Simulation summary

threefold vacancy beside Sn and La in polar HfO2 at Δμ(O) = −2 eV; VASP (PBEsol, Makov-Payne); first-electron trap depth: 2.67 eV; relaxation energy for the first trapped electron: 1.14 eV; effective U: -0.195 eV; BE: 0.838 eV
fourfold vacancy beside Ge in Y2O3 at Δμ(O) = −3 eV; VASP (PBEsol, Makov-Payne); first-electron trap depth: 2.09 eV; optical trap depth E$_{opt}$ for the first electron: 3.65 eV